{"compound": "ScHf2InN", "space_group": "P4/mmm", "method": "DFT-r2SCAN", "shear modulus [GPa]": 44, "Young's modulus [GPa]": 119}
{"compound": "MgCd3TeS3", "space_group": "P3m1", "method": "r²SCAN+rVV10", "formation energy [eV per atom]": -0.89}